GaCu$_2$Te$_3$ (Cc, monoclinic) by r2SCAN+rVV10 -> E$_F$-referenced center of mass of the occupied Te 5s partial DOS -11.49 eV, number of electrons in occupied 5p states per Te atom 4.5, E$_F$-referenced center of mass of the occupied Te 5p partial DOS -3.01 eV
Zn$_6$Cu$_5$Pt (Immm, orthorhombic) by r2SCAN meta-GGA -> unscreened Drude plasma energy 7.31 eV, smallest principal value of unscreened ħω_p 6.69 eV, lowest plasmon excitation energy 13.56 eV, −ε′/ε″ (633 nm) 4.2, solar energy absorption of an opaque layer 19 %, light transmittance τ$_v$ of a 10 nm layer 54 %
Sc3MgCu2 (P4/mmm) by r2SCAN meta-GGA -> imaginary dielectric function ε$_2$ (interband only) at 0.5 eV 62, imaginary dielectric function ε$_2$ (interband only) at 0.75 eV 41, imaginary dielectric function ε$_2$ (interband only) at 1 eV 25, imaginary dielectric function ε$_2$ (interband only) at 1.25 eV 18, imaginary dielectric function ε$_2$ (interband only) at 1.5 eV 18, imaginary dielectric function ε$_2$ (interband only) at 2 eV 11
InZnTi$_2$ (P4/mmm, tetragonal) by r2SCAN meta-GGA -> net spin moment 0.00 Bohr magnetons per atom
NaSnCO$_7$P (P2$_1$/m, monoclinic) by r2SCAN meta-GGA -> enthalpy of formation -1.97 eV atom⁻¹
NbTaB$_3$ (Cmcm, orthorhombic) by r2SCAN meta-GGA -> plasma frequency ω$_p$ 5.68 eV, rms band velocity at the Fermi level 6.79 ×10⁵ m/s, resistivity–mean free path product (ρλ) 10.9 ×10⁻¹⁶ Ω m², minimum plasma frequency 4.87 eV, ω$_p$,max 6.39 eV, electrical resistivity times electron mean free path (ρ·λ) for transport along the best axis 8.87 ×10⁻¹⁶ Ω m²
YPuO5 (C2/c) by r2SCAN meta-GGA -> cell volume per atom 15.2 A^3/atom
IrFeTe$_4$ (P2$_1$/c, monoclinic) by r2SCAN meta-GGA -> calculated VBM–CBM gap 0.00 eV